DFT results

ordered Hf0.25Zr0.5Ti0.25O2 in #10 / PET-OMat-S (machine-learned potential) / volume: 12.4 Å³/atom